DFT results

Within mBEEF, a N substitutional on S (next to 1 Mg and 3 Ti) in Ti$_{3}$ScMg$_{2}$S$_{8}$ (R$\bar{3}$m) (1 of 16 replaced) (remark: doubtful: it includes the strain energy of another functional's geometry) is found to have a substitutional energy of 0.77 eV. Within PBEsol, ZrInSb2 (Amm2) is found to have an average DOS within approximately ±0.4 eV of the Fermi level of 0.365 states/eV per atom. A neutral missing S atom (site 6 of 6) in Zn$_{3}$Cd$_{4}$S$_{6}$Se (R3m) (pure-element reservoirs, 42-atom supercell) was studied in PBEsol+D3 (remark: doubtful: it includes the strain energy of another functional's geometry), where its formation energy E$_{f}$ equals 3.81 eV. Within r2SCAN, a neutral missing Sr atom (16-fold site) in Al$_{6}$Sr$_{5}$ (P$\bar{6}$m2) (in the aluminum-rich limit, using a cell of 33 atoms) is found to have a formation energy E$_{f}$ of 0.92 eV.